According to HSE, YScCu (space group P4/nmm) has a theoretical energy gap of 0.00 eV.
At the DSH level, RbKAuAs (space group P21/m) (-1.5% biaxial strain in the (010) plane) shows a theoretical energy gap of 2.03 eV.